Simulation summary

Si3H12AlN (R3m) by DFT-LDA -> theoretical direct band gap 4.049 eV
Sb2S2Te (I4/mmm) by r2SCAN meta-GGA -> V/N 25.7 Å³/atom
ordered RbSbS0.5Se1.5 (P1) by MACE-MPA-0 (machine-learned potential) -> Hill shear modulus 5.28 GPa, Young's modulus (Voigt–Reuss–Hill average) 13.75 GPa, ν (Hill average) 0.303, polycrystalline longitudinal sound velocity 2.233 km s⁻¹, polycrystalline shear wave velocity 1.188 km s⁻¹, Debye temperature from elastic wave velocities 117.6 K
Sc3PtAu2 (P4/mmm) by DFT (PBEsol) -> incompressibility 127 GPa
C14H18Br2N2Pd (P-1) by GLLB-SC (remark: doubtful) -> CBM effective mass 7.11 m₀
ordered LaNiSn0.5Si0.5As (P4mm), under biaxial strain of +1% in the (001) plane, other dimensions fixed by r2SCAN+SOC -> theoretical Eg 0.00 eV
TaPb2 (P6222) by r2SCAN meta-GGA -> V/N 23.0 Å³/atom
Ti7Mo (P4/mmm) by HSE06 hybrid DFT -> ΔHf 0.11 eV atom⁻¹
ScGa2 (Cmcm) by HSE06 hybrid DFT -> theoretical Eg 0.00 eV
In3GaS4 (P3m1) by rev-vdW-DF2 -> ΔHf -0.61 eV atom⁻¹
TiRuPt2Si5 (P3m1), +1.5% uniaxial strain along [0001] by DFT (PBEsol) -> near-Fermi-level density of states (DOS, window half-width ≈ 0.2 eV) 0.358 states/eV per atom, strain energy per atom 1.751 meV/atom, uniaxial tensile stress (negative in compression) 2.397 GPa
Mn2Ge (P63/mmc), spin-polarized, FM by r2SCAN meta-GGA -> theoretical Eg 0.00 eV
PbTiGeO5 (C2/c), at 8 GPa by HSE06 hybrid DFT -> theoretical Eg 2.93 eV
Cs3TaSe3Te (Cmc21) by DFT-LDA (remark: doubtful: it includes the strain energy of another functional's geometry) -> ΔHf -1.14 eV atom⁻¹
W2Mo5Co (Pmmm) by EAM (force field) (remark: without LO-TO splitting) -> highest optical phonon frequency at Γ 274 cm⁻¹
Co2Cu5Ni5 (C2/m), lattice parameters set to Co2Pt5Ni5 values by HSE06 hybrid DFT -> near-Fermi-level density of states (DOS, window half-width ≈ 0.4 eV) 0.254 states/eV per atom, spin polarisation near the Fermi level -9.82 %, largest atomic spin magnetic moment 2.371 μB
Ni12AlSb3 (P4/mmm) by HSEsol -> theoretical Eg 0.00 eV
GeH3BCl5NSi (P21/m) by B3LYP -> theoretical direct band gap 6.846 eV
MgLi2SiS4 (I-42m) by DFT (PBEsol) (remark: without LO-TO splitting) -> highest optical phonon frequency at Γ 526 cm⁻¹
CsCdBiBr6 (P312) by r2SCAN meta-GGA -> V/N 41.9 Å³/atom
La2Ru3CoAl4 (P-4m2) by DFT (PBEsol) -> ΔHf -0.37 eV atom⁻¹
Co7Ag (Fm-3m) by DFT (PBEsol) (remark: without LO-TO splitting) -> highest optical phonon frequency at Γ 309 cm⁻¹
ordered GaAs0.4Sb0.6 (R3m) by vdW-DF-cx -> near-Fermi-level density of states (DOS, window half-width ≈ 0.2 eV) 0.036 states/eV per atom
Bi2OS2 (P4/nmm), under biaxial strain of -2.25% in the (001) plane by DFT-LDA -> mh* (harmonic average over directions) 0.169 m₀